formula & symmetry & case & method & remark & result \\
\hline
ordered Sn$_{0.5}$Ge$_{0.25}$Si$_{0.25}$ & Pmm2 & P = 1 GPa & optB88-vdW & - & density of states within about 0.2 eV of the Fermi level 0.063 states/eV per atom \\
TiTaW$_6$ & Amm2 & - & HSE06 & - & density of states within about 0.2 eV of the Fermi level 0.513 states/eV per atom \\
La3In2Ga & P-3m1 & +1.5% uniaxial strain along [11-20] & PBEsol & - & density of states within about 0.2 eV of the Fermi level 0.633 states/eV per atom; energy relative to the unstrained cell 1.173 meV/atom; uniaxial stress, positive in tension 0.853 GPa \\
RuNiGaAl & Pmmm & - & HSE06 & - & density of states within about 0.2 eV of the Fermi level 0.161 states/eV per atom; mean Fermi velocity 8.254 10⁵ m/s; shear modulus (Hill average) 114.7 GPa; Young's modulus (Hill average) 289.9 GPa; Poisson's ratio (Hill average) 0.264; longitudinal speed of sound in a polycrystal 6.496 km/s \\
In$_2$SnGeS$_4$ & P2/m & - & WC & - & density of states within about 0.2 eV of the Fermi level 0.412 states/eV per atom \\
iron disilicide (FeSi$_2$) & Fm-3m & -0.5% equibiaxial strain in (111) & r2SCAN+rVV10 & - & density of states within about 0.2 eV of the Fermi level 0.835 states/eV per atom; mean Fermi velocity 4.278 10⁵ m/s; energy relative to the unstrained cell 0.421 meV/atom; mean in-plane stress, positive in tension -1.016 GPa \\
Y$_3$ZnIn$_2$Al$_3$ & P-62m & - & LDA & - & density of states within about 0.2 eV of the Fermi level 0.431 states/eV per atom \\
BaPtInSn$_2$ & Imm2 & - & SG4 & - & density of states within about 0.2 eV of the Fermi level 0.394 states/eV per atom \\
Ti$_3$InB & Pm-3m & - & LDA & - & density of states within about 0.2 eV of the Fermi level 0.712 states/eV per atom \\
MgYAuGa & F-43m & +2% uniaxial strain along [110] & r2SCAN & doubtful & density of states within about 0.2 eV of the Fermi level 0.321 states/eV per atom; mean Fermi velocity 8.720 10⁵ m/s \\
MgYPdCu & F-43m & - & SG4 & - & density of states within about 0.2 eV of the Fermi level 0.624 states/eV per atom; mean Fermi velocity 5.906 10⁵ m/s; Drude plasma energy (mean over directions) 5.980 eV; resistivity times mean free path, ρλ (mean over directions) 9.337 10⁻¹⁶ Ω m² \\
CrFe$_4$Co & F-43m & in the CrFe$_4$Pd lattice & r2SCAN & - & density of states within about 0.2 eV of the Fermi level 1.274 states/eV per atom; spin polarisation near the Fermi level 32.00 %; largest spin moment on one atom 3.102 μB \\
Ta$_3$V$_2$W & Cmmm & in the Ta$_3$Nb$_2$W lattice & PBEsol & - & density of states within about 0.2 eV of the Fermi level 1.424 states/eV per atom \\
RuRh$_3$Ga$_4$ & P4/mmm & - & rMS-RPBEl & - & density of states within about 0.2 eV of the Fermi level 0.251 states/eV per atom \\
ZrNi$_5$ & Cmmm & - & vdW-DF3-opt2 & - & density of states within about 0.2 eV of the Fermi level 0.994 states/eV per atom \\
LaScSe$_2$ & R3m & in the YScSe$_2$ lattice & HISS & - & density of states within about 0.2 eV of the Fermi level 0.223 states/eV per atom; mean Fermi velocity 3.805 10⁵ m/s \\
MnNiPtAl & F-43m & - & r2SCAN & - & density of states within about 0.2 eV of the Fermi level 0.600 states/eV per atom; mean Fermi velocity 5.095 10⁵ m/s; spin polarisation near the Fermi level -46.07 %; largest spin moment on one atom 3.947 μB \\
BaSrPt2Ga2 & P-3m1 & - & r2SCAN & - & density of states within about 0.2 eV of the Fermi level 0.580 states/eV per atom; Drude plasma energy (mean over directions) 4.537 eV; Drude plasma energy (in the basal plane) 5.228 eV; Drude plasma energy (along c) 2.662 eV; resistivity times mean free path, ρλ (mean over directions) 16.37 10⁻¹⁶ Ω m²; resistivity times mean free path, ρλ (in the basal plane) 13.08 10⁻¹⁶ Ω m² \\
Ta$_3$Co$_2$Cu & P-3m1 & - & r2SCAN+rVV10 & - & density of states within about 0.2 eV of the Fermi level 0.739 states/eV per atom \\
ZrPtGe & P63mc & - & HSEsol & - & density of states within about 0.2 eV of the Fermi level 0.197 states/eV per atom \\
La$_2$AgNiSb$_2$ & P-6m2 & - & LDA & - & density of states within about 0.2 eV of the Fermi level 0.913 states/eV per atom \\
MoCuNi$_2$ & I4/mmm & in the MoPtNi$_2$ lattice & PBEsol & - & density of states within about 0.2 eV of the Fermi level 1.235 states/eV per atom; mean Fermi velocity 1.793 10⁵ m/s; largest spin moment on one atom 0.000 μB; Drude plasma energy (mean over directions) 3.284 eV; Drude plasma energy (in the basal plane) 3.542 eV; resistivity times mean free path, ρλ (mean over directions) 10.23 10⁻¹⁶ Ω m² \\
CsCo$_2$P$_2$ & I4/mmm & - & LDA (VWN) & - & density of states within about 0.2 eV of the Fermi level 0.448 states/eV per atom \\
ordered Mg$_{0.5}$Zn$_{0.5}$Cu & P4/mmm & - & HISS+SOC & - & density of states within about 0.2 eV of the Fermi level 0.208 states/eV per atom \\